Computed values

interstitial H in the near-interface region of the Si3N4/GaN(1-100) system, 2.2 Å into the GaN layer from interface 2, coordination 1 N (q = +1) and 3 Ga (q = -1) / r2SCAN meta-GGA (remark: one site in one model; a metastable level in HSE06; its rebonding leaves an atom further out short of a bond; the defect moves or rebonds away from this site; the H stays a proton, with its electrons on the stack's own atoms; the same calculation in HSE06 missed its lab check) / transition level above valence band of GaN (0/-1): 2.15 eV